DFT results

DFT-PBEsol predicts that a neutral P vacancy (5-fold site) in CuP2 in P21/c (24-atom cell, P-rich) has a ΔE_f of 2.33 eV.

DFT-PBEsol predicts that neutral V_Ni (next to 4 Mn and 8 Ni) in MnCoNi6 in P4/mmm (calculated in a cell of 32 atoms) has a density of states within about 0.4 eV of the Fermi energy of 1.206 states/eV per atom, a spin polarization near E_F of -43.84 %, a net μ_spin per cell of 35.01 Bohr magnetons and a max. atomic spin moment m_s of 3.352 Bohr magnetons.

PBE0@PBE gives the (110) surface of CsKSnCl6 in F-43m (11.1 Å film) a computed lowest direct bandgap of 4.757 eV.

DFT-PBE gives the (100) surface of LaFeSi in P4/nmm (10.1 Å film) (remark: doubtful: it includes the strain energy of another functional's geometry) a surface energy σ of 1.47 J m-2.

r²SCAN+D3(BJ) gives a 2D sheet of W2Mo2S5Se3 in Cm (1-layer slab) a mean nearest-neighbour (NN) spacing of 2.431 Å, a distance between the outermost atomic planes of 3.455 Å, a length of lattice vector a of 3.222 Å and a unit-cell parameter b of 11.14 Å.

DFT (r2SCAN) predicts that MoNiAl4 in I4/mmm has a Γ-point frequency of the computational cell's topmost phonon branch of 425.5 cm^-1.

Experiment gives HfO2 (phase not stated) a band gap of 5.68 eV. HSE06@PBE predicts that t-HfO2 has a computed band gap E_g of 6.33 eV.

r²SCAN+rVV10 gives the (110) facet of tetragonal YPO4 (thickness t = 12.2 Å) an ionisation energy of 7.67 eV.

DFT-PBEsol gives the (110) facet of CuGaAl in F-43m (thickness t = 10.1 Å) a workfunction of 4.63 eV.

DFT (LDA) gives a neutral Mo vacancy in TiMoN2 in P-3m1 (36-atom cell, from the pure elements) a ΔE_f of 2.87 eV.

PBE+D3(BJ) predicts that a 2D sheet of alpha-TiBr3 (1-layer slab) has a workfunction of 4.95 eV.

DFT-PBE gives the (010) facet of FeCoNi in Imm2 (thickness t = 5.3 Å) a magnetic moment per atom of 1.77 μ_B/atom.

PBE+D3(BJ) gives the (11-20) surface of SnSiC2 in P3m1 (6.7 Å film) (remark: doubtful: it includes the strain energy of another functional's geometry) a surface energy σ of 1.98 J m-2.

LAK predicts that Au substituting for Pd in Sr2PdO3 in Immm (1 in 5) has a computed ε(lowest unoccupied) − ε(highest occupied) of 0.088 eV.

DFT-PBE predicts that TaWMo in Fmm2 has a length of lattice vector a of 3.208 Å, a unit-cell parameter b of 4.584 Å, a c-axis length of 13.53 Å, a crystallographic density D_x of 15.38 g/cc, a mean nearest-neighbour (NN) spacing of 2.738 Å and a minimum distance between any two atoms of 2.713 Å.

r²SCAN+D3(BJ)-ATM predicts that MoNbS2Se2 in P3m1 has a density of states within about 0.4 eV of the Fermi energy of 0.369 states/eV per atom.

DFT-PBEsol predicts that the (010) facet of Cd2ZnSeTe2 in Imm2 (thickness t = 6.5 Å) (remark: doubtful: it includes the strain energy of another functional's geometry) has a surface energy σ of 0.34 J m-2.

DFT (r2SCAN) predicts that I_Se (site 3 of 3) in a sheet of W2MoS3Se3 (16.7% I substitution) (remark: doubtful) has an ionisation energy of 3.83 eV.

PET-OMat-S (machine-learned potential) predicts that the (110) surface of OsRuB4 in Pmm2 (7.3 Å film) has a surface energy σ of 1.79 J m-2.

DFT (LDA) predicts that the (100) facet of V3B2 in P4/mbm (thickness t = 8.5 Å) has a workfunction of 4.48 eV.

DFT-PBEsol predicts that the (110) surface of L10 MnGa in P4/mmm (3.8 Å film) has a magnetic moment per atom of 1.71 μ_B/atom.

PET-OMat-S (machine-learned potential) gives TiTaSi2 in Immm a formation energy of -0.39 eV/atom.

DFT-PBEsol predicts that La_Sr in BaSrGa3Al in P3m1 (substituted fraction x = 1/4) has a density of states within about 0.4 eV of the Fermi energy of 0.611 states/eV per atom.

SCAN gives Ge_Sb in permingeatite (Cu3SbSe4) (substituted fraction x = 1/4) a density of states within about 0.4 eV of the Fermi energy of 0.387 states/eV per atom.

DFT-PBE predicts that C_N (site 1 of 8) in SnGe3Si2N8 in Pm (6.25% C substitution) has a net μ_spin per cell of 1 Bohr magnetons and a max. atomic spin moment m_s of 0.362 Bohr magnetons.

DFT (r2SCAN) predicts that neutral O_i in cassiterite (SnO2) ((001) biaxial strain ε = +3%, 24-atom cell, O-rich limit) (remark: doubtful: it includes the strain energy of another functional's geometry) has a ΔE_f of 2.08 eV.

When ZnIn2Te4 (β, chalcopyrite type) is measured, the band gap is 1.4 eV. HSE06@PBE gives ZnIn2Te4 in I-42m a computed band gap E_g of 1.30 eV.

PBE+D3(BJ) predicts that a neutral Al vacancy (next to 1 Al and 3 Se) in Al2SeS in P-6m2 (32-atom cell, from the pure elements) has a ΔE_f of 2.49 eV.

DFT (r2SCAN) predicts that neutral H_i in CsRb3H4 in Pm-3m (calculated in a cell of 32 atoms) has a net μ_spin per cell of 1 Bohr magnetons and a max. atomic spin moment m_s of 0.021 Bohr magnetons.

DFT (r2SCAN) predicts that neutral H_i in ZnV2O6 in C2 (calculated in a cell of 36 atoms) has a net μ_spin per cell of 1 Bohr magnetons and a max. atomic spin moment m_s of 0.687 Bohr magnetons.

Measurements on bulk SnTe (NaCl type, Fm-3m) find a band gap of 0.3 eV. DFT (LDA) gives the (001) facet of rock-salt SnTe (thickness t = 12.6 Å) a computed band gap E_g of 0.39 eV.

PBE+D3 gives Cd2Zn2S3Se in P3m1 a computed maximum gap around the Fermi energy of 0.822 eV and a computed ε(lowest unoccupied) − ε(highest occupied) of 0.822 eV.